Within PBEsol ΔSCF on HSE06 geometries, a Hf atom (bonded to 6 O at 1.90 to 2.64 Å; 2.5 Å from the defect's centre; 0.8 Å into the monoclinic HfO2 from the interface) at an O vacancy (charge +1; spin moment 1 μB; 2.6 Å into the monoclinic HfO2 from the interface) in a stack of m-HfO<sub>2</sub>(001)/a-SiO<sub>2</sub> heterostructure (remark: atoms' shifts narrowly missed their lab check; one small model of the interface; the frozen core made Hf's shifts 21% too large in test molecules) is found to have a frozen-orbital (initial-state) contribution to the Hf 4f BE shift relative to the mean line of the defect-free monoclinic HfO<sub>2</sub> interior of -0.09 eV.
NH<sub>3</sub> on N(CH<sub>3</sub>)<sub>2</sub>-precovered Mo(110) (2.7 N(CH<sub>3</sub>)<sub>2</sub>/nm²) (cell cross-section 1.12 nm^2) was studied in r2SCAN+rVV10//rev-vdW-DF2 (remark: the same calculation in rev-vdW-DF2 missed its lab check on clean surfaces), where its adsorption energy ΔE<sub>ads</sub> (exothermic negative) equals -0.93 eV and its adsorption energy difference from the bare surface (positive if weaker) equals 0.28 eV.
a P4mm PbTiO<sub>3</sub>(001) slab between two SrO-terminated SrRuO<sub>3</sub>(001) electrodes held at the same potential (TiO<sub>2</sub>-terminated film of 25 cation planes, cubic perovskite SrRuO<sub>3</sub> electrodes coherently strained to the film, sharp interfaces, monodomain) was studied in TASK on r2SCAN+rVV10 geometries (remark: not checked against measurements; sensitive to spin; carriers spilled into the film in r2SCAN+rVV10, so barriers and fields reflect a pinned band edge, not the interface), where its E<sub>z</sub> in the film (+z along the out-of-plane polarization) equals -4.8 MV/cm.
Within RPBE//r2SCAN+rVV10, the reaction MoOCl4 → MoOCl3* + Cl* on bare TiN(100) surface (simulation cell cross-section 1.16 nm²) (remark: not checked against measurements; other bonds change too) is found to have a reaction energy before product desorption, relative to the separated reactants of -3.50 eV.
The reaction Hf* + 4 CH3OH(g) → Hf vacancy holding 4 H + Hf(OCH3)4(g) at a top Hf atom (originally bonded to 5 O) on bare amorphous HfO2 (1.19 nm² cell) was studied in ωB97M-V//r2SCAN+rVV10 (remark: r2SCAN+rVV10 missed its lab check on which materials etch; one patch of a glass that a learned potential made), where its net reaction energy per atom removed equals -1.93 eV.
Within r2SCAN + T-matrix and Boltzmann transport, magnesium incorporated on the aluminum sublattice in AlSb (q = -1, n<sub>def</sub> = 1 × 10²⁰ cm⁻³, no scattering by free carriers) (remark: this method missed its lab check on dopants that give free carriers) is found to have a phonon thermal conductivity at 300 K with the defect's mass mismatch but unchanged force constants of 62.3 W/mK.
the gas-phase dissociation TaMeCl2 → TaMeCl + Cl was studied in ωB97M-V//ωB97X-D3(BJ) (remark: not checked against measurements; a ground state's spin is unsure), where its D_0 equals 5.15 eV.
Within LAK on r2SCAN geometries, an O atom (bonded to 1 In and 2 Ga; 3.26 Å from the defect) at interstitial H (charge -1; as H on metal; nearest metals In at 1.7 Å, In at 3.1 Å, In at 3.2 Å, Ga at 3.4 Å and Ga at 3.5 Å) in amorphous In-Ga-Zn oxide (In:Ga:Zn = 2:2:1) (remark: such values missed their lab check; a learned potential made the glass; usually not the lowest form at this charge; includes a lasting rearrangement of the glass) is found to have a ¹⁷O C_Q of 5.31 MHz.
a Si dangling bond (backed by two Si and one Ge) with N in place of the Si near the interface of HfO2/SiO2 on Si0.75Ge0.25(001) strained to Si (0.5 Å into Si<sub>0.75</sub>Ge<sub>0.25</sub> from interface 1 (top (001) face of Si<sub>0.75</sub>Ge<sub>0.25</sub>, in contact with SiO<sub>2</sub>)) was studied in HISS (remark: one site in one model; shallow levels aren't counted), where its q (E<sub>VBM</sub> ≤ E<sub>F</sub> ≤ E<sub>CBM</sub>, Si<sub>0.75</sub>Ge<sub>0.25</sub>) equals 0.00 e.
wurtzite-type GaN with magnesium substituted on 12.5% and hafnium on 12.5% of the cation sites (no applied stress, one SQS realization with cell contents Ga<sub>36</sub>Mg<sub>6</sub>Hf<sub>6</sub>N<sub>48</sub>) was studied in DFT-LDA (remark: the same calculation in r2SCAN+rVV10 missed its lab check), where its high-frequency dielectric constant perpendicular to the c axis equals 5.89 and its electronic contribution-only relative permittivity ε<sub>∞</sub>,33, 3 ∥ c equals 6.17.
the gas-phase dissociative electron attachment e⁻ + CHFBr → CHBr⁻ + F was studied in ωB97M-V//ωB97X-D3(BJ) (remark: not checked against measurements), where its 0 K thermochemical limit for the reaction equals 3.40 eV.
anatase-type TiO<sub>2</sub> with Te occupying 1 of the Ti sites in 8 formula units (stress-free, space group Cm, the ideal anatase cell's axes a ≤ b) was studied in DFT (PBEsol) (remark: not checked against measurements; functionals disagree on whether it's polar; includes local shifts around the defects), where its site-averaged Ti polar displacement δ<sub>a</sub> equals 0.000 Å, its average polar shift of Ti in the b direction equals 0.027 Å and its avg. Ti polar shift ∥ c equals 0.003 Å.
The band of the O-H stretch of hydrogen-bonded OH bonded to Si (the 2nd highest in wavenumber of 3 such; one mode per cell) at the reacting site before the step O-H* + O-SiMe2(NMe2)* → (O)2SiMe2* + HNMe2 (earlier: SiMe2(NMe2)2 binds at O-H and loses NMe2 as HNMe2) on a-SiO<sub>2</sub> surface at a coverage of 4.1 OH/nm² (supercell cross-section 1.5 nm²) was studied in DFT (PBEsol) (remark: one small patch, and a learned potential made the glass), where its mean length of the bonds involved in the stretch equals 0.999 Å.
Within scalar-relativistic r2SCAN, an isolated neutral O–Tl atom pair (CM-frame energies, classical scattering off the repulsive wall of the lowest electronic state found) (remark: not checked against measurements) is found to have a momentum transfer cross-section σ<sub>mt</sub> at a collision energy of 100 eV of 3.24 Å², a momentum transfer cross-section σ<sub>mt</sub> at a collision energy of 300 eV of 1.97 Å², a momentum transfer cross-section σ<sub>mt</sub> at a collision energy of 1000 eV of 1.01 Å² and a momentum transfer cross-section σ<sub>mt</sub> at a collision energy of 3000 eV of 0.488 Å².
Within PBE0-D3(BJ)//ωB97X-D3(BJ), the gas-phase reaction HF + SiCl(OSiH3)3 → HCl + SiF(OSiH3)3 (second reactant: a molecular model of a chloride; surface modeled: silica) (remark: not checked against measurements) is found to have a ΔH<sub>rxn</sub> at 298 K of -46.4 kJ mol⁻¹.
An O atom (neighbours Ga at 1.82 Å (which has 4 O), Ga at 1.89 Å (4 O), In at 2.18 Å (6 O); 2.99 Å from the defect) at an O vacancy holding one H (charge +1; as H on metal; the missing O was bonded to 1 Ga and 2 Zn; nearest metals Ga at 1.7 Å, Zn at 2.0 Å, Ga at 3.0 Å, Zn at 3.1 Å and Ga at 3.7 Å) in InGaZnO<sub>4</sub> (amorphous, low density, 5.53 g/cm³) was studied in LAK ΔSCF on r2SCAN geometries (remark: not checked against measurements; a learned potential made the glass; without the cell's charged background, about 0.2 eV higher per unit of positive charge), where its O 1s core-level binding energy shift relative to the O average in the defect-free film equals 0.42 eV.
perovskite-type SrTiO<sub>3</sub> ((111) film, -1% epitaxial strain, C2/c structure) was studied in r2SCAN+rVV10 (remark: not checked against measurements; its symmetry isn't settled), where its effective coordination number of Ti equals 6, its maximum atomic displacement of Ti relative to its ideal position equals 0.00 Å and its maximum atomic displacement of O relative to its ideal position equals 0.15 Å.
gaseous AsO2F (name: fluorodioxoarsenic) was studied in ωB97M-V//ωB97X-D3(BJ) (remark: not checked against measurements; spin-contaminated), where its vertical detachment energy (VDE) of the anion equals 4.06 eV.
Within r2SCAN+rVV10, one Ne atom on free-standing graphene with a divacancy whose 4 rim atoms are replaced by O (remark: r2SCAN+rVV10 missed its lab check on the few such cases measured) is found to have a transition-state energy E<sub>TS</sub> for crossing the membrane, relative to the free gas of 2.59 eV, a physisorption energy (negative if bound) of -0.075 eV and a permeation barrier height E(TS) − E(physisorbed) of 2.66 eV.
A surface Al atom (bonded to 3 N, and to Cl of the adsorbate; level with the adsorbate-free surface's top heavy atom; Al-N 1.84 to 1.94 Å, Al-adsorbate Cl 2.24 Å; one of 2 alike) beside intact adsorbed TiCl4 on bare AlN(10-10) surface (adsorption density 1.08 nm⁻²) was studied in r2SCAN ΔSCF on r2SCAN+rVV10 geometries (remark: its lab check passed, but had no case like this; partly dissociated, with a bond stretched by over 18%), where its XPS chemical shift of Al 2p3/2 from the substrate component equals 1.23 eV, its Al 2p3/2 BE shift from the substrate line (initial-state part only) equals 1.17 eV and its final-state contribution to the Al 2p3/2 core-level shift relative to the substrate peak equals 0.06 eV.
Phosphorus at an interstitial site in α-Al<sub>2</sub>O<sub>3</sub> in R-3c (defect charge of +3) was studied in r2SCAN meta-GGA, where its P self-force constant along the softest principal axis equals 47.0 eV/Å², its intermediate principal value of the onsite force-constant tensor Φ<sub>ii</sub> of the phosphorus atom equals 47.7 eV/Å² and its largest eigenvalue of the on-site force-constant matrix of P equals 47.7 eV/Å².
the gas-phase dissociation Pt(CO)2(CNMe) → Pt(CO)2 + CNMe (CNMe: methyl isocyanide) was studied in r2SCAN-D4//ωB97X-D3(BJ) (remark: not checked against measurements), where its D_0 equals 1.41 eV.
Within PBEsol on rescaled r2SCAN geometries, a freestanding NW (wire axis ∥ [110], D = 1.97 nm) of cubic NiSi<sub>2</sub> in Fm-3m (89-atom Ni<sub>30</sub>Si<sub>59</sub> repeat unit) (remark: this method missed its lab check on elements' work functions) is found to have an electron work function of 4.57 eV.
dissociative electron attachment to gas-phase SnH<sub>2</sub>(SiH<sub>3</sub>) yielding H⁻ and SnH(SiH<sub>3</sub>) was studied in r2SCAN-D4//ωB97X-D3(BJ) (remark: not checked against measurements), where its 0 K thermochemical limit for the reaction equals 1.57 eV.
the gas-phase dissociative ionization e⁻ + RuI2(CO)3 → RuI(CO)3⁺ + I + 2 e⁻ was studied in B2GP-PLYP-D3(BJ)//ωB97X-D3(BJ) (remark: not checked against measurements), where its 0 K thermochemical limit for the reaction equals 9.96 eV.
The (110) surface plane of orthorhombic NiSi in Pnma (outer planes as cut: Ni2/Si/Si/Ni at depths of 0.0/0.5/0.9/1.4 Å, axes: 5.2 × 3.4 × 5.6 Å) was studied in RPBE//rev-vdW-DF2 (remark: not checked against measurements), where its surface energy per unit area (at mid-range chemical potentials) equals 1.90 J/m^2.
Within rev-vdW-DF2, AlH(CH<sub>3</sub>)F* on Al/Rh-terminated RhAl(110) is found to have a ZPE change on adsorption of 0.03 eV, a net Bader charge of the adsorbate of 0.17 e, a work function change upon adsorption at one adsorbate per 1.01 nm² of -0.08 eV and a top harmonic vibrational frequency of the adsorbed species of 3012 cm-1.
Within ωB97X-D3(BJ), the gas-phase conversion of GeH<sub>4</sub> to GeH<sub>3</sub>NHNH<sub>2</sub> via protonolysis by N<sub>2</sub>H<sub>4</sub> with release of H<sub>2</sub> is found to have a newly formed Ge–N bond distance in product 1 of 1.84 Å, a Mayer bond order between the newly bonded Ge and N atoms in the first product of 1.03, a Hirshfeld partial charge on the Ge atom of the first product of 0.33 e, a length of the new H-H bond in the second product of 0.76 Å and a Mayer bond index for the second product's new H-H bond of 1.00.
Within DFT-LDA, an uncharged 180° domain wall in an NbOI2-type monolayer of NbOI2 (at +2% strain along the metal-oxygen chain axis with the other axis held, started between two pairs of chains, two walls per 2 cells) (remark: not checked against measurements; the wall may be at a saddle, and functionals differ widely) is found to have a DW energy E<sub>DW</sub> (negative if the striped state is preferred) of -0.06 meV/Å and a peak polar displacement between the walls normalised to that of the uniformly polarised layer of 0.99.
the reaction CHCCHC* → 2 CHC* on Ru(10-15) was studied in harmonic transition-state theory on r2SCAN+rVV10//rev-vdW-DF2 (remark: the same calculation in rev-vdW-DF2 missed its lab check on barriers), where its log10 of the forward rate coefficient in s⁻¹ at 200 °C equals 3.2, its log10 of the forward rate coefficient in s⁻¹ at 300 °C equals 5.1, its log10 of the forward rate coefficient in s⁻¹ at 400 °C equals 6.4 and its log10 of the backward rate constant in site⁻¹ s⁻¹ at 300 °C and unit coverages equals -6.0.
wurtzite-type Al<sub>0.75</sub>Sc<sub>0.25</sub>N with zinc substituted on 2.08% and silicon on 2.08% of the cation sites (zero external stress, random alloy modelled by one Al<sub>34</sub>Sc<sub>12</sub>SiZnN<sub>48</sub> SQS, no domain walls) was studied in r2SCAN+rVV10 (remark: not checked against measurements), where its stiffness matrix element C11 equals 330 GPa, its stiffness matrix element C12 equals 147 GPa, its stiffness matrix element C13 equals 129 GPa, its stiffness matrix element C33 equals 255 GPa and its stiffness matrix element C44 equals 103 GPa.
Within r2SCAN-D4/SMD//B3LYP-D4 with 12 explicit outer waters, the aqueous half-reaction [Ru(NH3)2(H2O)4]³⁺ + e⁻ ⇌ [Ru(NH3)2(H2O)4]²⁺ (remark: the method's mean absolute error on like measurements is 0.30 V) is found to have a standard reduction potential vs. SHE of -0.18 V.